{"compound": "intermediate in the aqueous cleavage of the Ti-N bond of Ti(OH)3-NHTi(OH)3 (a cluster model of the oxidised surface of a nitride of Ti) by NH2OH (by its O)", "system": "3 further explicit waters, etchant at 1 mol/L, a path on which the metal first binds the new group; at this point: with the bond whole and a new group other than water on the metal", "method": "B3LYP-D4/C-PCM", "titanium–nitrogen separation along the bond to the leaving group [angstrom]": 2.092}